Relaxed structures from a DFT study of the Zn vacancy at the Se core of the 30° Shockley partial in ZnSe (F-43m)

They can include metastable forms and reference structures, such as a clean host or a free molecule. Learned potentials proposed many of the starting structures, and made any amorphous part.

The defect in the dipole's cell (Se288Zn287, charge +1, net moment 1 μB), relaxed in r2SCAN:
575
Lattice="21.4935 -19.6491 0.9503 20.2659 19.6491 -1.1305 0 0 16.0278" pbc="T T T"
Se 11.007 9.389 -0.542
Zn 27.234 10.248 -0.525
Se 27.238 12.679 -0.491
Se 15.684 6.108 -0.384
Se 22.658 6.132 -0.351
Zn 24.95 6.972 -0.413
Se 17.985 9.382 -0.379
Se 24.933 9.41 -0.432
Zn 13.331 10.185 -0.443
Zn 20.297 10.207 -0.377
Se 13.359 12.66 -0.437
Se 20.312 12.66 -0.355
Zn 15.689 13.462 -0.365
Zn 22.625 13.495 -0.389
Zn 22.718 3.688 -0.268
Zn 17.996 6.925 -0.346
Se 22.664 15.944 -0.319
Zn 18.08 16.76 -0.272
Se 25.242 -0.422 -0.066
Zn 13.859 0.426 -0.08
Zn 20.626 0.411 -0.068
Zn 27.488 0.464 -0.092
Se 18.346 -0.421 -0.039
Se 23.117 -3.681 0.101
Zn 18.479 -2.869 0.103
Zn 25.426 -2.88 0.125
Se 27.863 -6.939 0.25
Se 16.195 -3.714 0.187
Se 30.205 -3.623 0.233
Zn 30.186 -6.127 0.324
Zn 11.618 -3.053 0.261
Se 13.938 -7.01 0.369
Zn 9.295 -6.194 0.514
Se 9.307 -3.768 0.542
Zn 32.559 -2.915 0.574
Zn 9.484 0.453 0.566
Se 37.237 -3.721 0.659
Zn 4.714 -2.858 0.745
Se 39.701 -0.427 0.804
Se 4.793 -0.409 0.893
Se 32.773 -0.418 0.857
Zn 37.422 0.414 0.856
Zn 2.527 0.432 0.96
Se 37.585 2.864 1.059
Zn 5.123 3.676 1.176
Zn 33.083 3.788 1.203
Se 9.855 2.788 1.259
Se 33.066 6.204 1.273
Zn 30.743 0.666 1.404
Zn 7.51 6.911 1.39
Se 30.753 3.031 1.452
Se 12.169 6.049 1.518
Zn 28.408 7.027 1.457
Se 28.406 9.451 1.467
Zn 26.083 13.499 1.527
Zn 12.214 3.552 1.553
Se 26.127 6.159 1.587
Zn 14.482 6.89 1.606
Se 14.493 9.364 1.569
Se 21.464 9.394 1.624
Zn 16.813 10.184 1.621
Zn 23.769 10.226 1.579
Se 16.84 12.648 1.639
Se 23.774 12.67 1.604
Se 16.942 2.849 1.72
Se 23.892 2.859 1.746
Zn 19.244 3.669 1.744
Zn 26.156 3.725 1.662
Se 19.18 6.12 1.664
Zn 21.483 6.946 1.652
Zn 19.162 13.475 1.654
Se 19.214 15.932 1.724
Zn 21.538 16.775 1.698
Se 28.705 -0.407 1.938
Zn 17.136 0.407 1.93
Zn 24.066 0.417 1.924
Se 14.848 -0.429 1.987
Se 21.787 -0.419 1.951
Se 24.254 -16.766 2.104
Zn 19.645 -15.945 2.132
Se 19.636 -3.684 2.121
Zn 21.936 -2.87 2.097
Se 19.701 -13.493 2.21
Se 26.659 -13.506 2.222
Zn 22.027 -12.672 2.186
Se 22.04 -10.214 2.214
Zn 24.363 -9.407 2.225
Se 24.352 -6.942 2.195
Zn 19.696 -6.136 2.193
Zn 26.672 -6.145 2.237
Se 26.636 -3.67 2.15
Zn 14.995 -2.878 2.156
Zn 28.961 -2.894 2.193
Zn 15.126 -12.657 2.3
Se 29.016 -10.251 2.313
Se 15.109 -10.225 2.348
Zn 17.419 -9.399 2.26
Se 17.39 -6.955 2.254
Se 31.355 -6.95 2.347
Se 12.718 -3.724 2.319
Zn 31.336 -9.439 2.397
Zn 12.752 -6.16 2.354
Zn 10.457 -9.396 2.479
Se 10.443 -6.966 2.522
Zn 33.692 -6.181 2.512
Se 8.288 -0.506 2.465
Se 33.739 -3.699 2.579
Zn 8.16 -2.908 2.551
Se 5.844 -3.714 2.722
Zn 36.095 -2.904 2.667
Se 36.245 -0.436 2.847
Zn 40.86 0.419 2.823
Zn 6.069 0.393 2.867
Zn 34 0.46 2.883
Se 1.382 -0.417 2.954
Zn 36.482 3.714 3.079
Se 6.298 2.837 3.179
Se 34.155 2.887 3.186
Zn 8.698 3.486 3.323
Zn 31.908 7.023 3.291
Se 8.683 6.016 3.377
Se 29.587 6.234 3.448
Zn 29.551 3.826 3.471
Zn 10.992 6.877 3.502
Se 11.005 9.366 3.46
Zn 27.235 10.256 3.483
Se 27.233 12.688 3.52
Se 13.427 2.813 3.624
Se 15.684 6.107 3.622
Zn 24.951 6.974 3.595
Se 17.987 9.384 3.627
Se 24.935 9.414 3.576
Zn 13.327 10.178 3.563
Zn 20.3 10.209 3.63
Se 13.357 12.655 3.569
Zn 15.688 13.46 3.643
Zn 22.633 13.498 3.618
Se 27.33 2.891 3.672
Zn 15.731 3.646 3.702
Zn 22.715 3.687 3.741
Se 22.659 6.132 3.658
Zn 17.996 6.926 3.659
Se 20.318 12.664 3.651
Se 22.681 15.949 3.685
Zn 18.083 16.758 3.738
Se 11.37 -0.505 3.824
Se 20.427 2.854 3.764
Se 25.24 -0.42 3.948
Zn 20.593 0.409 3.931
Zn 27.487 0.466 3.918
Se 18.304 -0.415 3.952
Zn 13.6 0.36 3.981
Se 20.774 -16.777 4.126
Zn 23.108 -15.947 4.107
Se 23.117 -3.68 4.116
Zn 18.445 -2.863 4.108
Zn 25.426 -2.879 4.135
Se 23.172 -13.489 4.187
Zn 18.567 -12.666 4.225
Zn 25.502 -12.68 4.213
Se 25.528 -10.213 4.232
Zn 20.884 -9.401 4.221
Se 20.86 -6.945 4.202
Zn 23.174 -6.14 4.194
Se 16.148 -3.68 4.179
Se 30.206 -3.624 4.239
Se 16.247 -13.492 4.295
Se 18.567 -10.217 4.261
Zn 27.856 -9.414 4.296
Se 27.863 -6.934 4.253
Zn 16.212 -6.126 4.25
Zn 30.188 -6.128 4.331
Zn 11.543 -2.837 4.34
Zn 13.941 -9.394 4.351
Se 13.912 -6.958 4.356
Se 11.624 -10.2 4.466
Zn 9.272 -6.128 4.536
Se 9.25 -3.699 4.585
Zn 32.559 -2.916 4.581
Se 37.239 -3.722 4.667
Zn 4.736 -2.861 4.752
Se 39.706 -0.429 4.82
Se 4.869 -0.407 4.86
Se 32.773 -0.418 4.863
Zn 2.581 0.426 4.944
Zn 37.426 0.411 4.867
Se 37.591 2.859 5.066
Zn 5.123 3.684 5.17
Zn 33.084 3.797 5.209
Se 33.066 6.214 5.277
Zn 7.517 6.911 5.343
Zn 30.745 0.671 5.408
Se 9.905 2.782 5.412
Se 30.754 3.037 5.458
Se 12.185 6.102 5.535
Zn 28.406 7.029 5.465
Se 28.403 9.454 5.475
Zn 26.086 13.511 5.539
Zn 12.209 3.632 5.582
Se 26.125 6.159 5.595
Zn 14.503 6.912 5.614
Se 14.501 9.38 5.577
Se 21.465 9.397 5.632
Zn 16.821 10.193 5.628
Zn 23.771 10.231 5.587
Se 16.847 12.656 5.645
Se 23.777 12.675 5.613
Se 16.937 2.854 5.733
Zn 26.151 3.724 5.67
Se 19.178 6.123 5.672
Zn 21.482 6.947 5.659
Zn 19.17 13.481 5.661
Se 19.229 15.939 5.73
Zn 21.556 16.784 5.706
Zn 10.305 0.327 5.792
Se 23.886 2.857 5.755
Zn 19.238 3.671 5.754
Se 28.71 -0.405 5.943
Zn 17.117 0.408 5.936
Zn 24.043 0.414 5.93
Se 14.834 -0.414 5.997
Se 21.757 -0.417 5.957
Se 24.265 -16.769 6.099
Zn 19.65 -15.949 6.141
Se 19.612 -3.675 6.125
Zn 21.917 -2.868 6.102
Se 19.706 -13.498 6.217
Se 26.663 -13.5 6.209
Zn 22.03 -12.675 6.196
Se 22.045 -10.217 6.22
Zn 24.366 -9.409 6.233
Se 24.357 -6.944 6.202
Zn 19.683 -6.128 6.199
Zn 26.675 -6.145 6.244
Se 26.64 -3.67 6.156
Zn 14.967 -2.854 6.177
Zn 28.964 -2.893 6.199
Zn 15.12 -12.63 6.306
Se 29.019 -10.253 6.3
Zn 17.411 -9.382 6.266
Se 17.372 -6.935 6.257
Se 12.692 -3.711 6.323
Se 15.095 -10.192 6.353
Zn 31.341 -9.447 6.4
Se 31.356 -6.955 6.352
Zn 12.741 -6.141 6.364
Zn 10.451 -9.387 6.48
Se 10.435 -6.958 6.517
Zn 33.692 -6.184 6.519
Se 33.739 -3.701 6.586
Zn 8.141 -2.852 6.642
Se 5.839 -3.7 6.744
Zn 36.094 -2.906 6.674
Se 8.212 -0.426 6.847
Zn 40.897 0.414 6.826
Se 36.242 -0.438 6.854
Zn 5.975 0.465 6.894
Zn 33.998 0.46 6.887
Se 1.431 -0.408 6.955
Zn 36.482 3.713 7.079
Se 6.276 2.897 7.183
Se 34.155 2.888 7.188
Zn 8.662 3.657 7.336
Zn 31.909 7.031 7.296
Se 8.663 6.126 7.376
Zn 29.552 3.828 7.477
Se 29.589 6.237 7.454
Zn 10.999 6.896 7.529
Se 11.009 9.382 7.473
Zn 27.232 10.256 7.492
Se 27.232 12.687 7.529
Se 13.434 2.844 7.638
Se 15.685 6.119 7.636
Zn 24.947 6.972 7.602
Se 17.988 9.387 7.636
Se 24.933 9.412 7.584
Zn 13.332 10.183 7.576
Zn 20.301 10.212 7.638
Se 13.36 12.659 7.578
Zn 22.635 13.503 7.628
Se 27.331 2.892 7.676
Zn 15.738 3.664 7.718
Zn 22.706 3.682 7.749
Se 22.654 6.129 7.666
Zn 17.998 6.93 7.669
Se 20.32 12.666 7.659
Zn 15.691 13.462 7.65
Se 22.684 15.953 7.698
Zn 18.086 16.76 7.742
Se 20.416 2.851 7.775
Se 25.242 -0.422 7.943
Zn 20.56 0.404 7.944
Zn 27.487 0.467 7.919
Se 11.446 -0.437 7.958
Se 18.261 -0.41 7.98
Zn 13.69 0.419 8.014
Se 20.787 -16.78 8.132
Zn 23.123 -15.952 8.115
Se 23.117 -3.683 8.111
Zn 18.424 -2.857 8.118
Zn 25.426 -2.88 8.137
Se 23.181 -13.493 8.191
Zn 18.569 -12.668 8.226
Zn 25.515 -12.689 8.22
Se 25.532 -10.22 8.238
Zn 20.886 -9.403 8.223
Se 20.862 -6.948 8.197
Zn 23.176 -6.142 8.196
Se 16.121 -3.666 8.198
Se 30.207 -3.624 8.244
Se 16.249 -13.493 8.287
Se 18.57 -10.219 8.255
Zn 27.861 -9.424 8.295
Se 27.865 -6.94 8.257
Zn 16.197 -6.113 8.26
Zn 30.188 -6.129 8.334
Zn 11.519 -2.842 8.316
Zn 13.931 -9.36 8.365
Se 13.888 -6.918 8.384
Se 11.622 -10.19 8.469
Zn 9.279 -6.156 8.544
Se 9.265 -3.733 8.607
Zn 32.56 -2.915 8.586
Se 37.242 -3.721 8.673
Zn 4.738 -2.841 8.774
Se 39.71 -0.427 8.813
Se 4.888 -0.394 8.922
Se 32.772 -0.418 8.868
Zn 37.429 0.413 8.866
Zn 9.349 0.348 8.996
Zn 2.601 0.426 8.982
Se 37.591 2.862 9.069
Zn 5.129 3.682 9.21
Zn 33.083 3.791 9.212
Se 33.066 6.207 9.278
Zn 30.742 0.667 9.412
Se 9.774 2.803 9.354
Zn 7.507 6.935 9.382
Se 30.753 3.033 9.462
Zn 28.408 7.029 9.47
Se 28.407 9.454 9.481
Zn 26.088 13.516 9.549
Zn 12.131 3.538 9.587
Se 12.155 6.044 9.55
Se 26.127 6.159 9.6
Zn 14.469 6.882 9.628
Se 14.491 9.358 9.587
Se 21.462 9.392 9.639
Zn 16.81 10.18 9.637
Zn 23.767 10.229 9.594
Se 23.778 12.674 9.621
Se 16.919 2.842 9.749
Zn 26.154 3.724 9.674
Se 19.172 6.113 9.68
Zn 21.476 6.942 9.667
Se 16.842 12.646 9.653
Zn 19.163 13.475 9.668
Se 19.219 15.933 9.738
Zn 21.545 16.777 9.713
Se 23.891 2.857 9.758
Zn 19.225 3.66 9.767
Se 21.78 -0.423 9.94
Se 28.706 -0.407 9.947
Zn 24.059 0.414 9.927
Zn 17.053 0.396 9.979
Se 24.266 -16.767 10.115
Zn 19.652 -15.949 10.142
Se 19.626 -3.687 10.111
Zn 21.927 -2.874 10.1
Se 14.739 -0.403 10.11
Se 19.707 -13.497 10.22
Se 26.661 -13.498 10.229
Zn 22.033 -12.676 10.199
Se 22.045 -10.217 10.224
Zn 24.368 -9.411 10.237
Se 17.385 -6.952 10.242
Se 24.356 -6.945 10.206
Zn 19.692 -6.137 10.196
Zn 26.675 -6.147 10.246
Se 26.638 -3.671 10.16
Zn 28.962 -2.894 10.204
Zn 14.942 -2.844 10.199
Zn 15.124 -12.65 10.301
Se 15.106 -10.216 10.332
Se 29.015 -10.233 10.314
Zn 17.419 -9.396 10.262
Zn 31.338 -9.433 10.409
Se 31.356 -6.944 10.359
Zn 12.713 -6.063 10.394
Se 12.629 -3.605 10.4
Zn 10.459 -9.39 10.49
Se 10.438 -6.961 10.535
Zn 33.693 -6.179 10.526
Se 33.741 -3.697 10.592
Zn 8.159 -2.819 10.629
Zn 36.096 -2.903 10.679
Se 5.855 -3.7 10.755
Zn 40.874 0.419 10.829
Se 36.244 -0.435 10.856
Zn 6.161 0.383 10.94
Zn 33.999 0.461 10.892
Se 8.411 -0.471 11.021
Se 1.399 -0.414 10.955
Zn 36.483 3.713 11.085
Se 6.287 2.855 11.199
Se 34.154 2.888 11.195
Zn 31.909 7.01 11.3
Zn 8.674 3.599 11.421
Se 8.658 6.105 11.386
Zn 29.551 3.821 11.482
Se 29.586 6.228 11.459
Zn 10.98 6.901 11.527
Se 11.005 9.387 11.475
Zn 27.231 10.247 11.497
Se 27.229 12.676 11.538
Se 15.663 6.075 11.641
Zn 24.948 6.971 11.607
Se 17.979 9.369 11.641
Se 24.931 9.409 11.589
Zn 13.329 10.184 11.579
Zn 20.292 10.202 11.643
Se 13.358 12.66 11.584
Zn 22.628 13.497 11.633
Se 13.352 2.755 11.664
Se 27.329 2.887 11.683
Zn 15.668 3.605 11.722
Se 22.656 6.13 11.671
Zn 17.976 6.907 11.673
Se 20.313 12.657 11.665
Zn 15.689 13.462 11.656
Se 22.674 15.946 11.704
Zn 18.081 16.76 11.748
Se 20.43 2.851 11.776
Zn 22.717 3.685 11.753
Se 18.336 -0.429 11.936
Zn 20.616 0.406 11.927
Zn 27.487 0.463 11.926
Se 25.241 -0.424 11.951
Se 20.778 -16.777 12.139
Zn 23.114 -15.949 12.12
Se 23.117 -3.684 12.117
Zn 18.456 -2.876 12.11
Zn 25.427 -2.882 12.143
Se 23.176 -13.49 12.2
Zn 18.569 -12.67 12.231
Zn 25.51 -12.683 12.231
Se 25.529 -10.214 12.247
Zn 20.886 -9.405 12.229
Se 20.861 -6.949 12.204
Zn 23.176 -6.144 12.202
Se 16.166 -3.708 12.163
Zn 13.555 0.334 12.213
Se 16.248 -13.494 12.294
Se 18.568 -10.22 12.262
Zn 13.944 -9.419 12.341
Zn 27.855 -9.409 12.306
Se 13.922 -6.986 12.328
Se 27.863 -6.929 12.266
Zn 16.222 -6.151 12.251
Zn 30.188 -6.124 12.343
Se 30.206 -3.62 12.252
Se 11.626 -10.215 12.471
Zn 11.544 -2.906 12.533
Zn 9.277 -6.17 12.561
Se 9.258 -3.757 12.628
Zn 32.56 -2.914 12.593
Se 37.237 -3.721 12.68
Zn 4.726 -2.847 12.772
Se 39.702 -0.427 12.821
Se 4.841 -0.4 12.889
Se 32.773 -0.417 12.875
Zn 37.422 0.414 12.874
Zn 2.566 0.43 12.964
Se 37.587 2.862 13.078
Se 11.357 -0.514 13.185
Zn 5.119 3.669 13.193
Zn 33.083 3.789 13.221
Se 33.064 6.205 13.289
Zn 30.743 0.666 13.42
Se 9.807 2.747 13.384
Zn 7.503 6.943 13.369
Se 30.753 3.032 13.47
Se 12.172 6.097 13.546
Zn 28.404 7.014 13.478
Se 28.399 9.437 13.487
Zn 12.043 3.619 13.56
Se 26.123 6.153 13.607
Zn 14.487 6.901 13.628
Se 14.498 9.373 13.59
Se 21.461 9.394 13.645
Zn 16.816 10.187 13.641
Zn 23.767 10.227 13.599
Se 23.773 12.67 13.627
Zn 26.082 13.505 13.551
Se 16.945 2.846 13.737
Zn 26.154 3.719 13.682
Se 19.176 6.122 13.683
Zn 21.481 6.946 13.672
Se 16.843 12.651 13.659
Zn 19.163 13.477 13.673
Se 19.215 15.934 13.744
Zn 21.539 16.78 13.716
Se 23.891 2.855 13.765
Zn 19.243 3.674 13.762
Zn 17.249 0.419 13.945
Zn 24.06 0.412 13.938
Se 15.012 -0.482 14.018
Se 21.779 -0.42 13.957
Se 28.706 -0.407 13.956
Se 24.252 -16.767 14.121
Se 19.631 -3.687 14.124
Zn 21.932 -2.871 14.108
Zn 19.648 -15.947 14.152
Se 19.704 -13.495 14.229
Se 26.659 -13.505 14.232
Zn 22.03 -12.675 14.208
Se 22.043 -10.216 14.234
Zn 24.367 -9.41 14.248
Se 24.354 -6.944 14.216
Zn 19.693 -6.138 14.206
Se 26.637 -3.671 14.17
Zn 15.054 -2.926 14.199
Zn 28.961 -2.894 14.213
Zn 15.123 -12.65 14.311
Se 15.101 -10.217 14.347
Se 29.012 -10.227 14.321
Zn 17.416 -9.402 14.272
Se 17.385 -6.956 14.257
Zn 26.674 -6.147 14.26
Zn 31.339 -9.435 14.415
Se 31.355 -6.945 14.367
Zn 12.781 -6.299 14.378
Se 12.817 -3.884 14.351
Zn 10.454 -9.437 14.495
Se 10.451 -7.015 14.529
Zn 33.692 -6.179 14.533
Se 33.739 -3.697 14.6
Zn 8.136 -2.85 14.636
Zn 36.094 -2.903 14.687
Se 5.835 -3.709 14.759
Se 8.177 -0.431 14.757
Zn 40.868 0.419 14.835
Se 36.242 -0.435 14.865
Zn 5.957 0.424 14.938
Zn 33.997 0.46 14.902
Se 1.392 -0.411 14.959
Zn 36.48 3.713 15.094
Se 6.269 2.876 15.206
Se 34.153 2.886 15.204
Zn 8.663 3.691 15.251
Zn 31.908 7.01 15.314
Se 8.651 6.15 15.4
Zn 29.552 3.82 15.492
Se 29.586 6.227 15.469
Zn 10.992 6.902 15.529
Se 11.638 -0.615 15.61
Se 13.434 2.815 15.603
Se 27.33 2.888 15.692
Zn 15.735 3.651 15.718
Se 20.431 2.854 15.782
Se 20.776 -16.776 16.149
Zn 23.112 -15.947 16.13
Se 23.176 -13.489 16.209
Zn 18.566 -12.668 16.241
Zn 25.514 -12.69 16.236
Zn 20.883 -9.403 16.238
Se 20.86 -6.947 16.215
Zn 23.174 -6.141 16.211
Se 16.245 -13.494 16.305
Se 18.565 -10.219 16.274
Se 25.53 -10.22 16.257
Zn 27.859 -9.424 16.324
Zn 16.231 -6.158 16.274
Zn 13.951 -9.438 16.38
Se 11.625 -10.215 16.491
